Calculated properties

| formula | space group | experimental value | functional | shear modulus [GPa] | Young's modulus E [GPa] |
|---|---|---|---|---|---|
| As4Ga3In | P-43m | - | r2SCAN+rVV10 | 41 | 103 |
| Ni3Sc2Si | P63/mmc | - | r2SCAN | 85 | 216 |
| Fe2GaTi | I4/mmm | - | r2SCAN | 47 | 127 |
| F3Li6Mn2O5 | C2/m | - | r2SCAN+U | 75 | 182 |
| Cu4O3 | I41/amd | - | r2SCAN | 23 | 66 |
| Y2ZrO5 | Pnma | - | r2SCAN | 104 | 263 |
| Al2Cr3Ge | P-3m1 | - | r2SCAN | 35 | 94 |
| manganese silicon nitride (MnSiN2) | I-42d | - | r2SCAN | 100 | 256 |
| silicon dioxide (SiO2) | C2/m | SiO2 (amorphous): Young's modulus = 73 GPa (bulk); SiO2 (amorphous, fused quartz): shear modulus = 31.2 GPa (298 K) | r2SCAN | 164 | 406 |
| Co2PdS4 | Imma | - | PBEsol | 52 | 139 |
| Ba2Sn | Pnma | - | r2SCAN | 11 | 29 |
| Co6Ge2Mn3P | P-3m1 | - | r2SCAN | 102 | 266 |
| fluorite-type cobalt disilicide | Fm-3m | Young's modulus = 160 GPa | r2SCAN | 80 | 211 |
| Ge2N2O | Pnnm | - | r2SCAN | 60 | 127 |
| Co2Ni4Si3 | Pnma | - | r2SCAN | 86.9 | 229 |
| jacutingaite (HgPt2Se3) | - | - | r2SCAN | 23 | 61 |
| MgTi2O4 | I41/a | - | r2SCAN+U | 66 | 174 |
| CaBi2O6 | P42/mnm | - | r2SCAN | 58 | 150 |
| LiAg2F6 | P321 | - | r2SCAN | 16 | 43 |
| Nd2O6TiV | C2/m | - | r2SCAN | 69 | 184 |
| iron thiophosphate (FePS3) | C2/m | - | r2SCAN+rVV10 | 22 | 54 |
| AsInSn2 | R3m | - | r2SCAN+rVV10 | 26 | 65 |
| nickel monosulfide (NiS) | Fm-3m | - | r2SCAN | 71 | 175 |
| Al6Na3Ni7O24 | Amm2 | - | r2SCAN | 48 | 121 |